Calculated properties

Y2ScAlO6 [No. 12] / SevenNet-0 (machine-learned potential) (remark: doubtful: the cell and its end members may not have kept one structure) / mixing energy relative to YScO3 and YAlO3 in the Imma structure: 14.85 meV atom⁻¹